Simulation summary

At the r2SCAN-D4/SMD//B3LYP-D4 level, the aqueous cleavage of the Si-O bond of Si(CH3)3-OSi(OH)3 (a cluster model of a silylated oxide or low-k film) by acid hydrolysis with H3O⁺ (3 further explicit waters, etchant at 1 mol/L, direct path with no adduct) (remark: this method missed its lab check; the change with temperature is unreliable; probably too high, as the hydronium must stay beside the bond) shows a log10 of the reaction rate per bond in 1/s from the Eyring equation at 80 °C with 1 M etchant of -3.1 and a log10 of the reaction rate per bond in 1/s from the Eyring equation at 160 °C with 1 M etchant of -1.9.

According to ωB97M-V/C-PCM//B3LYP-D4, the aqueous cleavage of the Si-O bond of Si(OH)2F-OSiH3 (a cluster model of SiO2) by water (helped by NH4⁺) (3 further explicit waters, etchant at 1 mol/L, associative path) (remark: this method missed its lab check; the change with temperature is unreliable) has a log10 of the reaction rate per bond in 1/s from the Eyring equation at 80 °C with 1 M etchant of 1.1.

At the r2SCAN-D4/SMD//B3LYP-D4 level, the aqueous cleavage of the Ge-Ge bond of GeH(SiH3)2-GeH3 (a cluster model of SiGe) by F⁻ (3 further explicit waters, etchant at 1 mol/L, direct path with no adduct) (remark: this method missed its lab check; the change with temperature is unreliable; ωB97M-V's barriers for Ge and SiGe are far above those from measured etch rates) shows a log10 of the reaction rate per bond in 1/s from the Eyring equation at 80 °C with 1 M etchant of -11.5.

At the ωB97M-V/C-PCM//B3LYP-D4 level, the aqueous B(OH)₂-OB(OH)₂ + OH⁻ reaction (B–O cleavage, B₂O₃ cluster model) (3 further explicit waters, etchant at 1 mol/L, associative path) (remark: this method missed its lab check; the change with temperature is unreliable) shows a log10 of the reaction rate per bond in 1/s from the Eyring equation at 80 °C with 1 M etchant of 5.9.

At the ωB97M-V/C-PCM//B3LYP-D4 level, the aqueous HF etch reaction that breaks the Al-O bond of [Al(OH)₃-OSi(OH)₃]⁻ (Al-silicate model cluster) (3 further explicit waters, etchant at 1 mol/L, a path on which the metal first binds the new group) (remark: this method missed its lab check; the change with temperature is unreliable; the metal has fewer neighbors than in many solids, so may react far more easily than its film; the metal may hold too few waters; ωB97M-V's barriers on metals are below measured ones; forms with a further bridge, which can be much lower, were left out) shows a log10 of the reaction rate per bond in 1/s from the Eyring equation at 80 °C with 1 M etchant of 2.7.

At the r2SCAN-D4/SMD//B3LYP-D4 level, Hf-O bond breaking by aqueous HF/H₃O⁺ etchant in the Hf(OH)₃-OSi(OH)₃ cluster model of Hf silicate (3 further explicit waters, etchant at 1 mol/L, its parts already together, a path on which the metal first binds the new group) (remark: this method missed its lab check; the change with temperature is unreliable; the metal has fewer neighbors than in many solids, so may react far more easily than its film; the metal may hold too few waters; ωB97M-V's barriers on metals are below measured ones; forms with a further bridge, which can be much lower, were left out) shows a base-10 logarithm of the per-bond Eyring rate in s⁻¹ at 80 °C and a pre-associated etchant concentration of 1 mol L⁻¹ of 3.6.

At the ωB97M-V/C-PCM//B3LYP-D4 level, the aqueous oxidation of the Ge-Si bond of GeH(GeH3)(SiH3)-SiH3 (a cluster model of SiGe) by peracetic acid (3 further explicit waters, etchant at 1 mol/L, one-step oxidation) (remark: this method missed its lab check; the change with temperature is unreliable; ωB97M-V's barriers for Ge and SiGe are far above those from measured etch rates) shows a log10 of the reaction rate per bond in 1/s from the Eyring equation at 80 °C with 1 M etchant of -8.0.

According to LC-ωPBE-D3(BJ)/SMD//B3LYP-D4, Si-O bond breaking by NH₃(aq) in SiO₂ modeled as a Si(OSiH₃)₂(OH)-OSiH₃ cluster (3 further explicit waters, etchant at 1 mol/L, associative path) (remark: this method missed its lab check; the change with temperature is unreliable) has a log10 of the reaction rate per bond in 1/s from the Eyring equation at 80 °C with 1 M etchant of -5.4.